DFT results

According to MACE-MPA-0+D3(BJ) (machine-learned potential), LuGaO3 (P63/mmc) (-3.6% uniaxial strain along [1-100]) has a lowest optical phonon at the zone centre (negative if imaginary) of 72.07 cm⁻¹. At the GGA-PBEsol level, tin monocarbide (P3m1, trigonal) shows a density of states within about 0.2 eV of the Fermi level of 0.104 states/eV per atom. At the PET-OMat-S (machine-learned potential) level, BiFe2SbO6 (Cm, monoclinic) shows a volume of 14.4 Å³ per atom. According to GGA-PBE, BaAlSiH (P3m1) (+0.5% biaxial strain in the (0001) plane) has a calculated band gap of 0.70 eV. At the DFT-LDA level, FeMn2Ni (P4/mmm, tetragonal) (lattice fixed to that of FePt2Ni) (remark: doubtful) shows a density of states within about 0.2 eV of the Fermi level of 2.249 states/eV per atom and a largest spin moment on one atom of 1.744 μB. According to PBE+D3(BJ), SbFeNAs (R3m, rhombohedral) (remark: doubtful) has an energy of formation of 0.25 eV per atom. At the PBE+D3(BJ) level, WMo2ReS8 (P3m1, trigonal) (+1% isotropic strain within the (0001) plane) shows a lattice constant a of 3.180 Å, a lattice constant c of 23.91 Å, a density of 6.491 g/cm³, a mean distance to the nearest neighbour of 2.404 Å, a shortest distance from W to its first shell of neighbours of 2.414 Å and a longest distance from W to its first shell of neighbours of 2.414 Å. According to r2SCAN meta-GGA, SnGeSi2O8 (Cmm2, orthorhombic) (-2% isotropic strain within the (001) plane) has a mean electron mass of 0.34 electron masses. According to GGA-PBE, MoWN2 (P3m1) (-0.5% biaxial strain in the (10-10) plane) has a lattice constant c of 22.83 Å, a density of 12.69 g/cm³, a mean distance to the nearest neighbour of 2.173 Å, a shortest distance from N to its first shell of neighbours of 2.165 Å, a longest distance from N to its first shell of neighbours of 2.197 Å and a strain normal to the (10-10) plane of 0.364 %. According to GGA-PBEsol, YScInN3 (I4mm, tetragonal) (-1% isotropic strain within the (100) plane) has a volume of 12.7 Å³ per atom. At the GGA-PBEsol level, ordered ZrGa1.5Al1.5 (I-4m2, tetragonal) (+0.8% isotropic strain within the (001) plane) shows a strain normal to the (001) plane of -0.406 %. At the PBE+U level, LiFe2Ni3O8 (R3m, rhombohedral) shows a lattice constant a of 5.897 Å and a lattice constant c of 14.41 Å. According to r2SCAN meta-GGA, ordered Mg0.5Cd0.5S (R-3m, rhombohedral) (P = 8 GPa) has a change in volume of -7.869 %. At the GGA-PBEsol level, cubic caesium lead bromide (-1.5% strain applied along the [110] axis) shows an energy relative to the unstrained cell of 0.427 meV/atom and a uniaxial stress, positive in tension of -0.217 GPa. At the GGA-PBEsol level, YGaN2 (P3m1, trigonal) (remark: doubtful) shows a hole mass (harmonic mean over directions) of 1.691 m_e. According to r2SCAN meta-GGA, ordered Mg0.5Zn0.5O (R3m, rhombohedral) (+2.4% biaxial strain parallel to (0001), zero out-of-plane strain) has an energy relative to the unstrained cell of 13.30 meV/atom and a mean in-plane stress, positive in tension of 7.161 GPa.